Calculated properties

Formula; Symmetry; Case; Theory; Largest displacement of a host atom [Å]
SnSi4C2Ge3; Cm; neutral Si vacancy (site 3 of 4), 30-atom cell; DFT-r2SCAN; 0.363